LDA run on LiRh [P-6m2], -1% biaxial strain in the (0001) plane finished: density of states within about 0.2 eV of the Fermi level = 0.694 states/eV per atom, mean Fermi velocity = 4.680 10⁵ m/s, energy relative to the unstrained cell = 3.631 meV/atom, mean in-plane stress, positive in tension = -4.849 GPa
PBEsol run on cubic CTi [Fm-3m], constrained to the HfC lattice finished: density of states within about 0.2 eV of the Fermi level = 0.177 states/eV per atom, mean Fermi velocity = 5.293 10⁵ m/s, shear modulus (Hill average) = 99.16 GPa, Young's modulus (Hill average) = 223.4 GPa, elastic constant C11 = 183.3 GPa, elastic constant C12 = 57.98 GPa [measured: unstrained CTi (cubic, Fm-3m): Young's modulus = 448 GPa; unstrained CTi (face centered cubic, Fm-3m): shear modulus = 186 GPa]